GW (G₀W₀@r2SCAN) run on Zn2HgMg3S6 [No. 8] finished: computed band gap = 3.3 eV
PBEsol run on CaAs [No. 189], uniaxial [0001] strain of -0.5% finished: computed band gap = 0.0 eV